DFT results

r2SCAN+rVV10 gives Li2CeSnBr8 [P-1] a Bader volume averaged over Li sites of 3.9 Å3, a Bader volume averaged over Ce sites of 19.0 Å3, a Bader volume averaged over Sn sites of 22.8 Å3 and a Bader volume averaged over Br sites of 40.2 Å3.
r2SCAN meta-GGA gives SrCaMnS3 [Pnma] a Bader volume averaged over Sr sites of 18.8 Å3, a Bader volume averaged over Ca sites of 14.0 Å3, a Bader volume averaged over Mn sites of 12.8 Å3 and a Bader volume averaged over S sites of 30.6 Å3.
r2SCAN+U predicts that BaScCr2O8 [P-3m1] has a Bader volume averaged over Ba sites of 24.4 Å3, a Bader volume averaged over Sc sites of 8.5 Å3, a Bader volume averaged over Cr sites of 7.5 Å3 and a Bader volume averaged over O sites of 17.2 Å3.
r2SCAN meta-GGA predicts that Sc2CrAgC [P4/mmm] has a Bader volume averaged over Sc sites of 11.2 Å3, a Bader volume averaged over Cr sites of 15.3 Å3, a Bader volume averaged over Ag sites of 29.4 Å3 and a Bader volume averaged over C sites of 15.0 Å3.
r2SCAN meta-GGA predicts that MgVB3 [Cmcm] has a Bader volume averaged over Mg sites of 5.5 Å3, a Bader volume averaged over V sites of 8.4 Å3 and a Bader volume averaged over B sites of 11.0 Å3.
r2SCAN meta-GGA predicts that Ca2Mg3Ga [R-3m] has a Bader volume averaged over Ca sites of 17.2 Å3, a Bader volume averaged over Mg sites of 19.5 Å3 and a Bader volume averaged over Ga sites of 47.0 Å3.
r2SCAN meta-GGA predicts that La2Ni4GaP3 [P-4m2] has a Bader volume averaged over La sites of 19.3 Å3, a Bader volume averaged over Ni sites of 12.7 Å3, a Bader volume averaged over Ga sites of 14.1 Å3 and a Bader volume averaged over P sites of 17.7 Å3.
r2SCAN meta-GGA predicts that CaYF5 [C2/c] has a Bader volume averaged over Ca sites of 12.1 Å3, a Bader volume averaged over Y sites of 11.3 Å3 and a Bader volume averaged over F sites of 13.0 Å3.
r2SCAN meta-GGA gives La4Ir3 [C2/m] a Bader volume averaged over La sites of 26.0 Å3 and a Bader volume averaged over Ir sites of 32.3 Å3.
r2SCAN meta-GGA predicts that MgCo5Ga4 [P4/mmm] has a Bader volume averaged over Mg sites of 5.2 Å3, a Bader volume averaged over Co sites of 13.8 Å3 and a Bader volume averaged over Ga sites of 11.8 Å3.
r2SCAN meta-GGA predicts that YRuZn2 [Pnma] has a Bader volume averaged over Y sites of 16.1 Å3, a Bader volume averaged over Ru sites of 22.3 Å3 and a Bader volume averaged over Zn sites of 16.8 Å3.
r2SCAN meta-GGA predicts that Cu2InF8 [I422] has a Bader volume averaged over Cu sites of 9.2 Å3, a Bader volume averaged over In sites of 10.5 Å3 and a Bader volume averaged over F sites of 13.0 Å3.
r2SCAN meta-GGA predicts that Ti3MoIr2 [P4/mmm] has a Bader volume averaged over Ti sites of 9.3 Å3, a Bader volume averaged over Mo sites of 19.4 Å3 and a Bader volume averaged over Ir sites of 21.6 Å3.
r2SCAN meta-GGA gives Ca2Ni4ZnSn3 [P-4m2] a Bader volume averaged over Ca sites of 14.1 Å3, a Bader volume averaged over Ni sites of 17.6 Å3, a Bader volume averaged over Zn sites of 17.1 Å3 and a Bader volume averaged over Sn sites of 24.4 Å3.
r2SCAN meta-GGA gives LaPd2Au [Pmma] a Bader volume averaged over La sites of 21.1 Å3, a Bader volume averaged over Pd sites of 17.8 Å3 and a Bader volume averaged over Au sites of 25.6 Å3.
r2SCAN meta-GGA predicts that Mg6Pd16Si7 [Fm-3m] has a Bader volume averaged over Mg sites of 6.1 Å3, a Bader volume averaged over Pd sites of 19.5 Å3 and a Bader volume averaged over Si sites of 12.4 Å3.